First-principles data

ordered Zr₀.₅Ti₀.₅O₂ (Cmmm), biaxial ε∥ = -1.6%, (100) plane by PBE -> frequency of the lowest Γ-point optical mode (negative values denote imaginary frequencies) -123.8 cm^-1, ⟨ε∞⟩ 6.406, directionally averaged long-wavelength refractive index 2.531; vs experimental value: Zr0.5Ti0.5O2 (Pbcn): refractive index 2.2 (film, at 500 nm)
MnIrCoNi₅ (Pmmm) by PBEsol -> spin polarisation in the vicinity of the Fermi level -21.77 %, max. atomic spin moment ms 3.203 μB